Calculated properties

Calculations on lead replacing titanium (Pb_Ti) in AlB2-type TiB₂ (P6/mmm, No. 191) (1 in 8) with DFT-HSE06 yield a density of states within about 0.4 eV of the Fermi level of 0.164 states/eV per atom.

With DFT (LDA), we obtain for Y2GeCl2 (R-3m) (remark: doubtful: it includes the strain energy of another functional's geometry) an energy of formation of -1.81 eV/atom.

Calculations on cubic perovskite BaMoO₃ with PET-OMat-S (machine-learned potential) yield a volume of 14.2 Å³/atom.

Calculations on MgZr3N (Pmmm) with DFT-r2SCAN yield a density of states within about 0.4 eV of the Fermi level of 0.569 states/eV per atom.

With DFT-HSE06, we obtain for K₂AuIBr₄ (C2/m, No. 12) a calculated band gap of 1.08 eV.

Calculations on the Ca₂Zn₃ (100) surface (P4/mbm, No. 127) (7.0 Å film) with DFT-PBEsol yield a surface energy of 0.68 J/m2.

With DFT-r2SCAN, we obtain for silver replacing silicon (Ag_Si) in B20 CoSi (12.5% Ag) a lattice constant a of 4.452 Å, a mean distance from the doped site to its 13 nearest neighbours of 2.619 Å and a change in volume per atom of 4.780 %.

Calculations on Ni₂InSn₃ (P4₂/mcm, No. 132) with DFT-PBEsol yield a volume of 19.5 Å³/atom.

With DFT-r2SCAN, we obtain for VNi3 (P63/mmc) a density of states within about 0.4 eV of the Fermi level of 0.840 states/eV per atom, a shear modulus (Hill average) of 104.0 GPa, a Young's modulus (Hill average) of 272.5 GPa, an elastic constant C11 of 416.6 GPa, an elastic constant C12 of 169.9 GPa and an elastic constant C13 of 137.7 GPa.

With DFT-PBEsol, we obtain for the Ta₅Ru₆Cu (001) surface (Immm, No. 71) (19.7 Å film) a work function of 4.88 eV.

Calculations on Nb substituting for Ta in a sheet of TaMoS2Te2 (1 in 6) with rev-vdW-DF2 (remark: doubtful) yield a work function of 5.03 eV.

With DFT-r2SCAN, we obtain for Ru₂CuAl₃ (P4/mmm, No. 123) a lattice constant a of 3.036 Å, a lattice constant c of 8.592 Å, a density of 7.269 g/cm³, a mean distance to the nearest neighbour of 2.545 Å and a shortest distance between two atoms of 2.509 Å.

Calculations on a neutral Ga interstitial in Ga3Al5PAs7 (Pm) (32-atom cell) with r2SCAN+SOC yield a calculated widest gap near the Fermi level of 1.069 eV and a calculated gap between filled and empty levels of 0.000 eV.

With r2SCAN+D3(BJ), we obtain for selenium replacing tellurium (Se_Te) (site 2 of 2) in Y₃SnTe₂ (C2/c, No. 15) (1 in 12) a density of states within about 0.4 eV of the Fermi level of 0.306 states/eV per atom.

Calculations on the FeCo₂Ni₂ (10-11) surface (R-3m, No. 166) (4.2 Å film) with DFT-r2SCAN yield a density of states within about 0.2 eV of the Fermi level of 0.915 states/eV per atom, a spin polarisation near the Fermi level of -69.33 % and a largest spin moment on one atom of 3.073 μB.

Calculations on copper replacing mercury (Cu_Hg) in Hg₂ZnS₃ (C2, No. 5) (1 in 8) with DFT-PBEsol (remark: doubtful: the moment doesn't fit the electron count, so bands are partly filled on this k-mesh) yield a net spin moment of the cell of 0.656 μB and a largest spin moment on one atom of 0.192 μB.

Calculations on antimony replacing sulfur (Sb_S) (next to 3 Cd and 1 Mg) in Mg₂Cd₃HgS₆ (Cm, No. 8) (1 in 18) with BEEF-vdW (remark: doubtful: it includes the strain energy of another functional's geometry) yield a substitution energy of 3.01 eV.

Calculations on a neutral Y vacancy in Y2LuScO6 (P-6m2) (30-atom cell) with DD-RSH-CAM yield a calculated widest gap near the Fermi level of 2.795 eV, a net spin moment of the cell of 3 μB and a largest spin moment on one atom of 0.710 μB.

Calculations on the IrAlO₄ (100) surface (Cmmm, No. 65) (9.3 Å film) with DFT-r2SCAN (remark: doubtful) yield a density of states within about 0.2 eV of the Fermi level of 0.440 states/eV per atom.

With rMS-RPBEl, we obtain for gadolinium replacing yttrium (Gd_Y) in Y₃Pt₂Au₃ (P31m, No. 157) (1 in 9) (remark: doubtful: it includes the strain energy of another functional's geometry) a substitution energy of 0.17 eV.

With MACE-MPA-0 (machine-learned potential), we obtain for the (11-20) surface of NiAl5 (P-3m1) (7.0 Å film) a surface energy of 1.09 J/m2.

With DFT-PBEsol, we obtain for a neutral copper-on-magnesium antisite (Cu_Mg) (site 2 of 3) in Mg₃PdCu (Cmcm, No. 63) (30-atom cell, from the pure elements) a defect formation energy of 0.65 eV.

Calculations on germanium replacing antimony (Ge_Sb) (7-fold site) in Ba₂SrSn₂Sb₄ (C2/m, No. 12) (1 in 16) with DFT-r2SCAN yield a substitution energy of 0.33 eV.

With DFT-PBEsol, we obtain for the (100) surface of CdZn4SSe4 (I-4m2) (6.0 Å film) an electron affinity of 3.84 eV.